[LDA] WS2 [Pa-3], at 1 GPa: calculated E_g = 0.00 eV; vs measured: WS2 (P63/mmc): band gap 1.3 eV (single crystal, p-type)
[LDA] KInP2S7 [C2, #5]: calculated E_g = 1.91 eV
[LDA] ordered SnSe0.75Te0.25 [P4mm, #99], at the lattice parameters of Pb4Se3Te: calculated E_g = 0.22 eV
[HSE06@PBE] MgZn2S3 [P3m1, #156]: calculated E_g = 3.54 eV